Formula & Space group & System & Functional & Remark & Result & observed \\
\hline
LuNi5 & No. 191 & +3% uniaxial strain along [0001] & DFT-LDA & - & magnetic moment 0.2 μB per atom & - \\
HfPd3Si5 & No. 44 & - & r2SCAN meta-GGA & - & density 6.964 g/cm³; mean distance to the nearest neighbour 2.504 Å; lattice constant a 4.129 Å; lattice constant b 12.52 Å; lattice constant c 5.890 Å; mean distance from the Hf site to its 10 nearest neighbours 2.809 Å & - \\
Cl6Ge2Pb & No. 12 & -1% uniaxial strain along [100] & rev-vdW-DF2 & - & volume 32 Å³ per atom & - \\
Cu3RhSc4 & No. 123 & - & GGA-PBEsol & - & elastic constant C33 149.0 GPa; elastic constant C44 51.61 GPa; Poisson's ratio (Hill average) 0.333; longitudinal speed of sound in a polycrystal 5.228 km/s; transverse speed of sound in a polycrystal 2.616 km/s; elastic Debye temperature 343.5 K & - \\
AlCl6Y & No. 5 & -2% biaxial strain in the (001) plane & r2SCAN+D3(BJ) & - & electron effective mass 1.08 electron masses & - \\
KLiTlAs & R3m & - & GGA-PBEsol & - & electron effective mass 0.30 electron masses & - \\
CaFeO6SnSr & No. 216 & - & AM05 & doubtful: it includes the strain energy of another functional's geometry & formation energy -2.1 eV per atom & - \\
Cu3Mo3Rh2 & No. 155 & - & r2SCAN meta-GGA & - & bulk modulus 219 GPa & - \\
SiC (carborundum) & No. 58 & - & r2SCANh & - & calculated band gap 1.7 eV & SiC (2H): band gap 3.33 eV (low temperature) \\
W2Pt4Ni3 & C2/m & +2.4% uniaxial strain along [100] & HISS & - & calculated band gap 0.0 eV & - \\
MoRh8Ta & No. 65 & -2% biaxial strain in the (001) plane & HSE06 hybrid DFT & - & calculated band gap 0.0 eV & - \\
titanite-type CaSi2O5 & C2/c & - & GLLB-SC & - & calculated band gap 8.6 eV & - \\
Ga5B2N5P2 & R3m & - & r2SCAN+rVV10 & - & density 5.269 g/cm³; mean distance to the nearest neighbour 1.963 Å; lattice constant a 3.013 Å; lattice constant c 60.40 Å & - \\
KO3Ru & No. 14 & +1% biaxial strain in the (001) plane & r2SCAN+D3(BJ)-ATM & - & magnetic moment 0.2 μB per atom & - \\
CdCrSi4O10 & P4/ncc & - & HISS & - & bulk modulus 120 GPa & - \\
CoLa3Mg3Pd2 & No. 189 & - & PET-OMat-S (machine-learned potential) & - & volume 23 Å³ per atom & - \\